Calculated properties

[GFN1-xTB (tight binding)] MoSSe (P6̄m2, #187) (remark: doubtful: it relaxed to a cell whose proportions differ from the given one's by over 8%): volume = 19.0 Å³ per atom
[r2SCAN] Ti₂GaAl (Cmmm, #65), uniaxial [010] strain of +1.5%: lowest optical phonon at the zone centre (negative if imaginary) = 140.1 cm⁻¹
[vdW-DF-cx] WTaS4 (P-3m1): density of states within about 0.4 eV of the Fermi level = 0.319 states/eV per atom
[PET-OMat-S+D3(BJ) (machine-learned potential)] RbMgLaMoO6 (F-43m): lowest optical phonon at the zone centre (negative if imaginary) = -169.7 cm⁻¹
[PBEsol] Ni₄TiSiO₈ (F4̄3m, #216): mean electron mass = 1.74 electron masses
[PBE+D4] Al₂PSb (P3m1, #156): calculated smallest direct gap = 0.262 eV
[r2SCAN+D3(BJ)] CdSSe₄ (Pmn2₁, #31): calculated band gap = 0.86 eV
[SCAN] LaBi₂FeO₆ (R3, #146), pressurized to 20 GPa: largest spin moment on one atom = 4.044 μB